We ran LDA on Re2Se4Cl5 (space group P1) (remark: doubtful) and found that its harmonic average of the effective mass of holes over crystal directions is 3.429 m₀.
When orthorhombic LiAuTe (space group Cmcm, no. 63) is calculated with PBEsol, the density ρ is 8.075 g/cm3, the mean nearest-neighbour (NN) spacing is 2.823 Å, the a is 4.644 Å, the unit-cell parameter b is 7.878 Å, the cell length c is 7.452 Å and the ⟨d⟩ from the Li site to its 6 NNs is 3.218 Å.
We ran SevenNet-0 (machine-learned potential) on trigonal MnFePt (space group P3m1, no. 156) (remark: not the ground state; without LO-TO splitting) and found that its ω_max(Γ) is 395 1/cm.
We ran PBEsol on tetragonal Ta₃SbO₁₀ (space group P4mm, no. 99) (at a pressure of 9 GPa) and found that its a is 5.249 Å, its cell length c is 8.923 Å, its density ρ is 5.570 g/cm3, its mean nearest-neighbour (NN) spacing is 1.870 Å, its minimum distance from O to its nearest neighbors is 1.820 Å and its distance from oxygen to the furthest atom in its first coordination sphere is 1.909 Å.
We ran r2SCAN on trigonal AgNi₂Al (space group P3m1, no. 156) ((10-10) plane strained biaxially by -3.6%) and found that its density of electronic states g(E) within roughly 0.2 eV on either side of the Fermi level is 0.644 states/eV per atom, its mean Fermi velocity ⟨v_F⟩ is 3.218 10⁵ m/s, its spin polarization near the Fermi level is -44.15 % and its largest local magnetic moment (spin contribution) is 0.810 μ_B.
We ran PBEsol on LaNi2P2 (space group I4/mmm) and found that its formation energy per atom is -1.1 eV atom⁻¹.
When Al5GaP6 (space group P31m) (-0.8% biaxial strain in the (0001) plane) is calculated with r²SCAN+D3(BJ)-ATM, the V/N is 20 Å³/atom.
We ran PW91 on trigonal Zn₂SSe (space group P3m1, no. 156) and found that its m_e* is 0.14 m₀.
When RhCo (space group R-3m) (+2.4% biaxial strain in the (11-20) plane) is calculated with PW91, the V/N is 13 Å³/atom.
We ran HSE06@PBE on tetragonal BaCaHf₂O₆ (space group P4/mmm, no. 123) and found that its theoretical band gap is 5.4 eV.
We ran PBE on tetragonal rutile stannic oxide (uniaxial strain ∥ [001]: +1.5%) and found that its harmonic average of the effective mass of holes over crystal directions is 1.464 m₀, its energy relative to the unstrained structure is 2.400 meV/atom and its longitudinal stress in uniaxial tension (+) or compression (−) is 4.160 GPa.
When ZrTa2N3 (space group I4/mmm) is calculated with MACE-MPA-0 (machine-learned potential), the V/N is 11 Å³/atom.
When a freestanding sheet of HfWS₂Se₂ is calculated with PW91, the theoretical band gap is 0.0 eV.
When orthorhombic germanium(II) oxide (space group Cmce, no. 64) is calculated with LDA (remark: doubtful: it includes the strain energy of another functional's geometry), the formation energy per atom is -1.2 eV atom⁻¹. Measurements on GeO (phase not stated) find a formation enthalpy of -62.6 kcal/mol (298.15 K, brown form).
When a freestanding sheet of AlGaCdS₄ (cell parameters taken from AlGaMgS₄) is calculated with PBE (remark: doubtful), the E_vac − E_F is 6.5 eV.
We ran rigid-ion Morse (force field) on trigonal MgZnO₂ (space group P-3m1, no. 164) (uniaxial strain ∥ [11-20]: +2.4%) and found that its lowest zone-center optical phonon frequency (negative if imaginary) is 85.51 1/cm.
When trigonal Ba₂SrZr₃O₉ (space group P-3m1, no. 164) is calculated with PBE, the density ρ is 5.761 g/cm3, the mean nearest-neighbour (NN) spacing is 2.279 Å, the a is 5.964 Å, the cell length c is 7.299 Å and the ⟨d⟩ from the Zr site to its 6 NNs is 2.108 Å.
We ran PBEsol on orthorhombic FeCoPdMn (space group Pmmm, no. 47) and found that its density of electronic states g(E) within roughly 0.2 eV on either side of the Fermi level is 1.590 states/eV per atom, its mean Fermi velocity ⟨v_F⟩ is 2.531 10⁵ m/s, its spin polarization near the Fermi level is 20.60 % and its largest local magnetic moment (spin contribution) is 2.170 μ_B.
When orthorhombic Ta₂WMoP₄ (space group Pmm2, no. 25) (uniaxial strain ∥ [100]: +0.5%) is calculated with PET-OMAD-S (machine-learned potential), the V/N is 15 Å³/atom.
We ran HSEsol on cubic Li₃SrAlTe₄ (space group P-43m, no. 215) ((001) plane strained biaxially by -2%) and found that its theoretical E_g^dir is 2.149 eV.
When SbGa2P2As (space group Imm2) is calculated with PET-OMAD-S (machine-learned potential), the arithmetic mean of the Voigt and Reuss shear moduli is 28.67 GPa and the E_Hill is 72.15 GPa.
We ran PBE on trigonal Y₃Sc₂GaN₆ (space group P3m1, no. 156) and found that its m_e* is 0.25 m₀.
When Co3Ni2Si10 (space group R-3m) (-2.4% biaxial strain in the (11-20) plane, other dimensions held) is calculated with PBE, the density of electronic states g(E) within roughly 0.4 eV on either side of the Fermi level is 0.223 states/eV per atom, the energy relative to the unstrained structure is 19.87 meV/atom and the average in-plane stress (tensile positive) is -10.81 GPa.
We ran PBE+D3(BJ) on ZrPt3Se8 (space group P2/m) (+0.8% biaxial strain in the (001) plane) and found that its density of electronic states g(E) within roughly 0.4 eV on either side of the Fermi level is 0.268 states/eV per atom, its energy relative to the unstrained structure is 1.133 meV/atom and its average in-plane stress (tensile positive) is 1.023 GPa.